First-principles data

* YAlF6 (Fm-3m): HSE06 electron effective mass m* 0.62 m0
* BiNbO4 (I41/a): r2SCAN+rVV10 electron effective mass m* 1.00 m0
* La4Al3GaO12 (#2): PBEsol electron effective mass m* 0.90 m0
* LiHfPtGa (#216): r2SCAN electron effective mass m* 1.73 m0
* BiSnSbTe4 (#160): HSE06 electron effective mass m* 0.14 m0
* ScAgS2 (#113): r2SCAN+rVV10 (remark: doubtful) electron effective mass m* 1.87 m0
* CaB2GeO6 (#148): HLE16 (remark: doubtful) electron effective mass m* 1.69 m0
* SbPO5 (#129): PBEsol electron effective mass m* 0.31 m0
* Li2GeO3 (P212121): PBEsol electron effective mass m* 0.50 m0
* Rb2Sb2SSe3 (#1): r2SCAN electron effective mass m* 0.53 m0
* Mg2TaN3 (#12): HSE06 electron effective mass m* 0.39 m0
* Pb6S2TeSe3 (Cm): r2SCAN (remark: doubtful) electron effective mass m* 0.15 m0
* Ca3GeO5 (#215): r2SCAN electron effective mass m* 0.43 m0
* SrPbZnO2ICl (Cm): PBEsol electron effective mass m* 0.63 m0
* Rb2CaThSe4 (#10): PBEsol electron effective mass m* 0.70 m0
* NaCaClBr2 (#63): HSE06 electron effective mass m* 0.35 m0
* NaLiS (#129): WC electron effective mass m* 0.31 m0
* AsSe3S2F (#1): r2SCAN+D3(BJ) (remark: doubtful) electron effective mass m* 0.86 m0
* Ba6In4AsP7 (#1): PBEsol electron effective mass m* 0.31 m0
* Sc2MgO4 (#160): PBEsol electron effective mass m* 0.81 m0
* MgPtO3 (#63): MVS (remark: doubtful) electron effective mass m* 1.20 m0
* CsTaOBrCl3 (#1): PBEsol (remark: doubtful) electron effective mass m* 2.11 m0
* Li2BaSrSb2 (P-3m1): r2SCAN electron effective mass m* 0.40 m0
* Cs2RbIrCl6 (#225): PBEsol electron effective mass m* 0.70 m0